Calculated properties

Q: What does r2SCAN+rVV10 give for Nd4S3Br6 (space group C2/c)?
A: The energy spacing of the two uppermost valence bands is 0.00 eV.

Task: estimate the r2SCAN+rVV10 result for C14H18N4O4S2 (space group P-1).
Answer: energy spacing of the two uppermost valence bands 0.14 eV

Q: What does r²SCAN give for Na6Be2O5 (space group P42/mnm)?
A: The energy spacing of the two uppermost valence bands is 0.00 eV.

Task: estimate the r²SCAN result for Bi24O33(AsO4)2 (space group P222).
Answer: energy spacing of the two uppermost valence bands 0.33 eV

Q: What does r2SCAN+rVV10 give for Bi2SeCl2 (space group C2/m)?
A: The energy spacing of the two uppermost valence bands is 0.05 eV.

Task: estimate the r²SCAN result for BiMoO4Cl (space group C2/m).
Answer: energy spacing of the two uppermost valence bands 0.10 eV

Task: estimate the r2SCAN+rVV10 result for C10H15N5O4 (space group P2_1).
Answer: energy spacing of the two uppermost valence bands 0.05 eV

Task: estimate the r2SCAN+rVV10 result for Rb2KGaBi2 (space group Ibam).
Answer: energy spacing of the two uppermost valence bands 0.00 eV

Q: What does r²SCAN give for CaTmCuSe2S (space group Cmcm)?
A: The energy spacing of the two uppermost valence bands is 0.00 eV.

Q: What does r2SCAN+rVV10 give for ScHBrCl (space group P-6m2)?
A: The energy spacing of the two uppermost valence bands is 0.52 eV.

Task: estimate the r2SCAN+U result for TlCo3O6 (space group C2/m).
Answer: energy spacing of the two uppermost valence bands 0.15 eV

Q: What does r2SCAN+rVV10 give for KCaGeCl5 (space group C2/c)?
A: The energy spacing of the two uppermost valence bands is 0.08 eV.

Task: estimate the r2SCAN+rVV10 result for Cs2ClF (space group R-3m).
Answer: energy spacing of the two uppermost valence bands 0.00 eV

Q: What does r²SCAN give for CsRbSiO3 (space group C2/m)?
A: The energy spacing of the two uppermost valence bands is 0.09 eV.

Q: What does r2SCAN+rVV10 give for C20H22Mo2N2O8 (space group P-1)?
A: The energy spacing of the two uppermost valence bands is 0.21 eV.

Task: estimate the r²SCAN result for RbCu2H3 (space group Cmcm).
Answer: energy spacing of the two uppermost valence bands 0.00 eV